| Formula | Case | Theory | Remark | Anharmonic frequency (Morse estimate) [1/cm] |
|---|---|---|---|---|
| SiO₂(101) (α-cristobalite, 4.9 single silanols/nm²) | band of the O-H stretch of weakly hydrogen-bonded OH bonded to Si (the higher in wavenumber of 2 such; one mode per cell) at the reacting site after the step O-MoOCl3* + NH3 → O-MoOCl2(NH2)* + HCl (earlier: MoOCl4 binds at O-H and loses Cl as HCl), simulation cell of 1.6 nm² | r2SCAN+rVV10 | such values missed their lab check in r2SCAN+rVV10; the product may have lower forms; rough for a hydrogen-bonded group | 3594 |
| β-Si₃N₄(0001) with surface densities of 6.0 nm⁻² for NH₂ and 6.0 nm⁻² for NH | band of the symmetric N-H stretch of weakly hydrogen-bonded NH2 bonded to Hf and Si (2 modes per cell) at the reacting site after the step N-HfCl3* + N2H4 → N-HfCl2(NHNH2)* + HCl (earlier: HfCl4 binds at N-H and loses Cl as HCl), simulation cell of 1.5 nm² | r2SCAN+rVV10 | such values missed their lab check in r2SCAN+rVV10; the product may have lower forms; rough for a hydrogen-bonded group | 3278 |
| hydroxylated monoclinic HfO2(-111), with 2.3 terminal OH and 2.3 bridging OH per nm² | band of the O-H stretch of hydrogen-bonded OH bonded to two Hf (the lower in wavenumber of 2 such; one mode per cell) at the reacting site after the step O-H* + Si2Cl6 → O-Si(SiCl3)Cl2* + HCl (SiCl3 = trichlorosilyl), 1.3 nm² cell | r2SCAN+rVV10 | such values missed their lab check in r2SCAN+rVV10; the product may have lower forms; rough for a hydrogen-bonded group | 2975 |
| hydroxylated hexagonal La2O3(0001), with 10.0 OH per nm² | band of the O-H stretch of weakly hydrogen-bonded OH bonded to three La (the higher in wavenumber of 2 such; one mode per cell) at the reacting site before the step O-HfCl3* + H2O → O-HfCl2(OH)* + HCl (earlier: HfCl4 binds at O-H and loses Cl as HCl), 1.2 nm² cell | r2SCAN+rVV10 | such values missed their lab check in r2SCAN+rVV10; one of several forms of this termination; rough for a hydrogen-bonded group | 3544 |